Calculated properties

r2SCAN-D4/SMD//B3LYP-D4 run on wet-etch step in which aqueous F⁻ breaks the Si-Cl bond of Si(SiH3)3-Cl (a model cluster for silicon previously etched with a halogen), explicit solvation by 4 further H2O, 1 mol dm⁻³ etchant, by an associative mechanism (remark: this method missed its lab check; no saddle was found, so a constrained structure stands in for it) finished: G_rel of the 1st TS (forming Si–F bond, 25 °C, zero at separated reactants) = 28.1 kJ mol⁻¹, ΔG of TS2 vs. separated reactants (Si–Cl cleavage, 25 °C) = 22.9 kJ mol⁻¹
DLPNO-CCSD(T)/CBS//B3LYP-D4 plus ωB97M-V/SMD solvation run on the aqueous cleavage of the Si-O bond of SiH2(SiH3)-OH (a cluster model of silicon) by HF, 3 further explicit waters, etchant at 1 mol/L, associative path (remark: this method missed its lab check; in ωB97M-V/SMD it lies below a neighboring minimum, so is no barrier from that side) finished: free energy of activation from the separated reactants to the first transition state at 25 °C (Si–F bond formation with 2 hydrogen transfers) = 71.2 kJ mol⁻¹, free energy of the second transition state (2 hydrogen transfers) with respect to the isolated reactants at 25 °C = 69.2 kJ mol⁻¹
DLPNO-CCSD(T)/CBS//B3LYP-D4 plus ωB97M-V/SMD solvation run on cleavage of the Ge–Ge bond in GeH2(GeH3)-GeH3 (Ge cluster model) by F⁻ in aqueous solution, extra explicit H2O: 3, etchant: 1 mol/L, pathway: direct, no adduct (remark: this method missed its lab check; no saddle was found, so a constrained structure stands in for it) finished: Gibbs energy at 25 °C of transition state 1 (Ge–F formation with Ge–Ge scission) with respect to the infinitely separated reactants = 151.1 kJ mol⁻¹
r2SCAN-D4/SMD//B3LYP-D4 run on aqueous cleavage of the Si-O bond of Si(OH)3-OH by water (helped by H3PO4), explicit solvation by 3 further H2O, 1 mol dm⁻³ etchant, by an associative mechanism (remark: this method missed its lab check; in ωB97M-V/SMD it lies below a neighboring minimum, so is no barrier from that side) finished: free energy of activation from the separated reactants to the first transition state at 25 °C (Si–O bond formation with 2 hydrogen transfers) = 64.1 kJ mol⁻¹, relative Gibbs energy of TS2 (hydrogen transfer, 25 °C, separated reactants as zero) = 62.3 kJ mol⁻¹, relative Gibbs energy of TS3 (Si-O scission, 25 °C, separated reactants = 0) = 61.6 kJ mol⁻¹
ωB97M-V/C-PCM//B3LYP-D4 run on aqueous cleavage of the Si-O bond of Si(OH)2-O in the ring Si(OH)2O(SiH2O)4 (a cluster model of SiO2) by H3PO4, explicit solvation by 3 further H2O, 1 mol dm⁻³ etchant, by an associative mechanism (remark: this method missed its lab check; in ωB97M-V/SMD it lies below a neighboring minimum, so is no barrier from that side) finished: G_rel of the 1st TS (forming Si–O bond, 25 °C, zero at separated reactants) = 42.3 kJ mol⁻¹
ωB97M-V/SMD//B3LYP-D4 run on reaction of the SiGe model cluster SiH2(GeH3)-GeH3 with OH⁻ and N(CH3)4⁺ in water that breaks the Si–Ge bond, explicit solvation by 3 extra waters, 1 molar etchant in preassociated form, associative channel (remark: this method missed its lab check; a structure keeps a stray imaginary mode; the vibrations don't confirm a saddle) finished: G_rel of the 1st TS (forming Si–O bond, 25 °C, zero at separated reactants) = 46.9 kJ mol⁻¹
ωB97M-V/C-PCM//B3LYP-D4 run on hydrolytic B-O cleavage of BF2-OSi(OH)3 (a cluster representing borosilicate glass) by liquid water, 3 additional explicit water molecules, pure water, associative mechanism (remark: this method missed its lab check; no saddle was found, so a constrained structure stands in for it; in ωB97M-V/SMD it lies below a neighboring minimum, so is no barrier from that side) finished: G_rel of the 1st TS (forming B–O bond, 25 °C, zero at separated reactants) = 5.9 kJ mol⁻¹
DLPNO-CCSD(T)/CBS//B3LYP-D4 plus ωB97M-V/SMD solvation run on aqueous cleavage of the Si-O bond of SiH2(SiH3)-OH (a cluster model of silicon) by F⁻, explicit solvation by 3 further H2O, 1 mol dm⁻³ etchant, by an associative mechanism (remark: this method missed its lab check; no saddle was found, so a constrained structure stands in for it) finished: G_rel of the 1st TS (forming Si–F bond, 25 °C, zero at separated reactants) = 51.1 kJ mol⁻¹, relative Gibbs energy of TS2 (Si-O cleavage and H transfer, 25 °C, separated reactants = 0) = 85.2 kJ mol⁻¹
r2SCAN-D4/SMD//B3LYP-D4 run on aqueous cleavage of the Si-Ge bond of Si(OSiH3)2(GeH3)-GeH3 (a cluster model of SiGe under its native oxide) by F⁻, explicit solvation by 3 further H2O, 1 mol dm⁻³ etchant, by an associative mechanism (remark: this method missed its lab check; in ωB97M-V/SMD it lies below a neighboring minimum, so is no barrier from that side) finished: G_rel of the 1st TS (forming Si–F bond, 25 °C, zero at separated reactants) = 32.5 kJ mol⁻¹, relative Gibbs energy of the third transition state (Si-O bond formation, 25 °C, separated reactants = 0) = 36.4 kJ mol⁻¹, free energy of the H-transfer transition state TS4 relative to the isolated reactants at 25 °C = 20.5 kJ mol⁻¹
LC-ωPBE-D3(BJ)/SMD//B3LYP-D4 run on the aqueous cleavage of the Si-O bond of Si(OH)3-OSi(OH)3 (a cluster model of SiO2) by water (helped by NH4⁺), 3 further explicit waters, etchant at 1 mol/L, associative path (remark: this method missed its lab check; in ωB97M-V/SMD it lies below a neighboring minimum, so is no barrier from that side) finished: G_rel of the 1st TS (forming Si–O bond, 25 °C, zero at separated reactants) = 60.8 kJ mol⁻¹, relative Gibbs energy of TS2 (hydrogen transfer, 25 °C, separated reactants as zero) = 71.2 kJ mol⁻¹
PBE0-D3(BJ)/SMD//B3LYP-D4 run on Si–H bond oxidation by peracetic acid (PAA) in water for the SiH2(GeH3)-H cluster model of SiGe, explicit solvation by 3 extra waters, 1 molar etchant, oxidation in more than one elementary step (remark: this method missed its lab check; in ωB97M-V/SMD it lies below a neighboring minimum, so is no barrier from that side) finished: free energy of activation from the separated reactants to the first transition state at 25 °C (Si–O bond formation with 2 hydrogen transfers) = 78.6 kJ mol⁻¹
LC-ωPBE-D3(BJ)/SMD//B3LYP-D4 run on breaking of the Si–H bond in SiF3-H by aqueous HF2⁻, explicit solvation by 3 further H2O, 1 mol dm⁻³ etchant, by an associative mechanism (remark: this method missed its lab check; no saddle was found, so a constrained structure stands in for it; in ωB97M-V/SMD it lies below a neighboring minimum, so is no barrier from that side) finished: G_rel of the 1st TS (forming Si–F bond, 25 °C, zero at separated reactants) = 30.7 kJ mol⁻¹
LC-ωPBE-D3(BJ)/SMD//B3LYP-D4 run on breaking of the Ge-Si bond in a cluster model of SiGe, Ge(SiH3)(OH)2-SiH3, on reaction with HF in the aqueous phase, explicit solvation by 3 further H2O, 1 mol dm⁻³ etchant, by an associative mechanism (remark: this method missed its lab check; in ωB97M-V/SMD it lies below a neighboring minimum, so is no barrier from that side) finished: free energy of activation from the separated reactants to the first transition state at 25 °C (Ge–F bond formation with 2 hydrogen transfers) = 43.4 kJ mol⁻¹, Gibbs free energy change at 25 °C from the separated reactants to the third transition state (2 H transfers) = 148.1 kJ mol⁻¹
ωB97M-V/SMD//B3LYP-D4 run on the aqueous cleavage of the Ge-Ge bond of GeH(GeH3)F-GeH3 (a cluster model of germanium) by HF2⁻, 3 further explicit waters, etchant at 1 mol/L, associative path (remark: this method missed its lab check; no saddle was found, so a constrained structure stands in for it) finished: G_rel of the 1st TS (forming Ge–F bond, 25 °C, zero at separated reactants) = 44.9 kJ mol⁻¹, free energy of the Ge–Ge cleavage transition state TS2 at 25 °C relative to the reactants at infinite separation = 132.0 kJ mol⁻¹
DLPNO-CCSD(T)/CBS//B3LYP-D4 plus ωB97M-V/SMD solvation run on aqueous oxidation of the Si-P bond of SiH2(OH)-PH2 (a cluster model of phosphorus-doped silicon) by H2O2, explicit solvation by 3 extra waters, 1 molar etchant, oxidation in more than one elementary step (remark: this method missed its lab check; in ωB97M-V/SMD it lies below a neighboring minimum, so is no barrier from that side) finished: G(TS1) − G(separated reactants) for Si–O bond formation with H transfer at 25 °C = 82.7 kJ mol⁻¹
ωB97M-V/SMD//B3LYP-D4 run on NH3-mediated hydrolysis of the Si–Cl bond on halogen-etched silicon in aqueous media (cluster model: Si(SiH3)3–Cl), explicit solvation by 3 further H2O, 1 mol dm⁻³ etchant, by an associative mechanism (remark: this method missed its lab check; no saddle was found, so a constrained structure stands in for it) finished: G_rel of the 1st TS (forming Si–O bond, 25 °C, zero at separated reactants) = 29.4 kJ mol⁻¹